Simulation summary

Formula, Symmetry, Case, lab value, Method, Remark, Result
Ge2PBr, Pmn21, "2D sheet, 1-layer", -, HSE06@PBE, -, theoretical energy band gap 1.72 eV
NiCu, P4/nmm, "(001) slab, 21.1 Å slab", -, WC, -, total DOS at the Fermi energy 1.392 states/eV per atom; maximum local spin moment 0.000 μB; near-E_F spin polarization -67.36 %
Ga2AlSb3, I-4m2, "(100) surface, 4.4 Å film", -, PBE+D4, -, conduction band minimum below the vacuum level 3.94 eV
CoNiCu, P3m1, -, -, GGA-PBEsol, -, electronic density of states near the Fermi level (within about 0.4 eV) 1.027 states/eV per atom; near-E_F spin polarization -64.80 %; maximum local spin moment 1.686 μB
α-cristobalite SiO2, P43212, "(100) slab, 5.0 Å slab", SiO2 (phase not stated): mean surface energy = 0.307 J/m² (silica), GGA-PBE, doubtful: it includes the strain energy of another functional's geometry, E_surf 0.65 J/m^2
In2CTe, R3m, -, -, GGA-PBEsol, -, cell parameter a 3.947 Å; unit-cell edge length c 21.68 Å
HfWN2, P-6m2, "(11-20) slab, 5.9 Å slab", -, GGA-PBE, -, E_surf 2.36 J/m^2
MgCdZn2Te4, Cm, "(010) slab, 6.7 Å slab", -, WC, -, theoretical direct band gap 1.804 eV
Pt2SiGe, Pmc21, -, -, r²SCAN, -, electronic density of states near the Fermi level (within about 0.4 eV) 0.245 states/eV per atom
VMo3N4, P-3m1, "F atom occupying a N lattice site (next to 6 Mo), 25% F doping, -1% biaxial strain in the (0001) plane", -, GGA-PBEsol, -, electronic density of states near the Fermi level (within about 0.4 eV) 0.498 states/eV per atom
MoSnSi, P3212, -, -, GGA-PBE, -, theoretical highest occupied to lowest unoccupied eigenvalue gap 0.169 eV
TiTaC2, Pmmn, "W atom occupying a Ti lattice site, 1 out of 8", -, r2SCAN+SOC, -, electronic density of states near the Fermi level (within about 0.4 eV) 0.282 states/eV per atom